Simulation summary

At the GGA-PBEsol level, neutral Se on the Te site in monoclinic ordered ZnSe₀.₅Te₀.₅ in Cm (-1.5% biaxial (112̄0) strain, 32-atom supercell, elemental reference states) shows a formation enthalpy of -0.68 eV. According to LDA, neutral Mg on the S site (site 4 of 6) in trigonal Cd₃MgS₆Zn₂ in P3m1 (vs. pure elements, 36 atoms/cell) (remark: doubtful: it includes the strain energy of another functional's geometry) has a formation enthalpy of 6.06 eV. According to MACE-MPA-0+D3(BJ) (machine-learned potential), a neutral Cd-on-Na antisite in NaCdSb in Pnma (24-atom cell, from the pure elements) has a formation enthalpy of 1.34 eV. According to GGA-PBEsol, the neutral W vacancy in ReO3-type tungsten trioxide (supercell size: 32 atoms, chemical potential limit: O-rich) (remark: doubtful: it includes the strain energy of another functional's geometry) has a formation enthalpy of 9.82 eV. According to r²SCAN, a neutral H interstitial defect in monoclinic HfO₈TiZr₂ in Pm (vs. pure elements, 24 atoms/cell) (remark: doubtful: it includes the strain energy of another functional's geometry) has a formation enthalpy of 2.69 eV. At the MACE-MPA-0 (machine-learned potential) level, a neutral N interstitial in orthorhombic Cl₃La₂N in Ibam (vs. pure elements, 24 atoms/cell) shows a formation enthalpy of 0.74 eV. At the GGA-PBEsol level, the neutral Sn vacancy (site 2 of 2) in a sheet of O₄PbSn₃ (vs. pure elements, 32 atoms/cell) shows a formation enthalpy of 2.80 eV. According to SevenNet-0 (machine-learned potential), a neutral Pt vacancy (site 2 of 4) in Pt10GaAlP2 in Pmmm (28-atom cell, from the pure elements) has a formation enthalpy of 0.42 eV. According to PW91, neutral Ti on the Na site in O3-NaO₂Ti (vs. pure elements, 28 atoms/cell) (remark: doubtful: it includes the strain energy of another functional's geometry) has a formation enthalpy of 1.05 eV. At the WC level, the neutral Mo vacancy in hexagonal Al₅Mo in P6₃22 (supercell size: 48 atoms, chemical potential limit: Al-rich) (remark: doubtful: it includes the strain energy of another functional's geometry) shows a formation enthalpy of 1.59 eV. According to MS2, the neutral Si vacancy (site 7 of 7) in monoclinic C₃Ge₂Si₇ in Cm (vs. pure elements, 36 atoms/cell) (remark: doubtful: it includes the strain energy of another functional's geometry) has a formation enthalpy of 3.59 eV. At the rev-vdW-DF2 level, a neutral C interstitial defect in monoclinic nickel phosphorus trisulfide in C2/m (vs. pure elements, 30 atoms/cell) shows a formation enthalpy of 2.65 eV. According to GGA-PBE, neutral Zr on the Si site in reidite (zirconium silicate) (vs. pure elements, 24 atoms/cell) (remark: doubtful) has a formation enthalpy of -1.33 eV. According to r²SCAN, a neutral Co vacancy in CoNiSi4 in R-3m (24-atom cell, from the pure elements) has a formation enthalpy of 3.08 eV. According to r2SCAN+D3(BJ), neutral In on the Al site (site 1 of 3) in triclinic Al₃InP₂Sb₂ in P1 (vs. pure elements, 32 atoms/cell) (remark: doubtful: it includes the strain energy of another functional's geometry) has a formation enthalpy of 0.32 eV. According to GGA-PBEsol, the neutral Ga vacancy in hexagonal Be₃Ga in P6̄m2 (supercell size: 48 atoms, chemical potential limit: Be-rich) (remark: doubtful) has a formation enthalpy of -0.25 eV. At the LDA level, a neutral K vacancy in K2CaC2O6 in C2/m (33-atom cell, from the pure elements) (remark: doubtful: it includes the strain energy of another functional's geometry) shows a formation enthalpy of 4.33 eV. According to r²SCAN, a neutral C interstitial in SrRh2 in Fd-3m (24-atom cell, Sr-rich) (remark: doubtful) has a formation enthalpy of -0.64 eV. At the GGA-PBEsol level, neutral In on the As site in zinc-blende indium arsenide (supercell size: 32 atoms, chemical potential limit: As-rich) (remark: doubtful: it includes the strain energy of another functional's geometry) shows a formation enthalpy of 2.48 eV. According to vdW-DF, the neutral Hf vacancy (site 2 of 2) in orthorhombic Hf₂O₈SnZr in Pmmm (vs. pure elements, 24 atoms/cell) (remark: doubtful: it includes the strain energy of another functional's geometry) has a formation enthalpy of 17.23 eV. At the PET-OMAD-S+D3(BJ) (machine-learned potential) level, the neutral Ge vacancy in rhombohedral GeI₂Y₂ in R3̄m (vs. pure elements, 35 atoms/cell) shows a formation enthalpy of 2.83 eV. At the GGA-PBEsol level, the neutral W vacancy in orthorhombic Si₂TiW in Imm2 (vs. pure elements, 32 atoms/cell) (remark: doubtful: it includes the strain energy of another functional's geometry) shows a formation enthalpy of 1.99 eV. At the PBE+D3 level, neutral Mg on the Zn site in monoclinic ordered Mg₀.₅Zn₀.₅Cl₂ in P2/m (vs. pure elements, 24 atoms/cell) (remark: doubtful: it includes the strain energy of another functional's geometry) shows a formation enthalpy of -2.45 eV. At the r²SCAN level, the neutral O vacancy (next to 2 Sc and 1 Ta) in wolframite-type scandium tantalate (vs. pure elements, 24 atoms/cell) shows a formation enthalpy of 7.12 eV.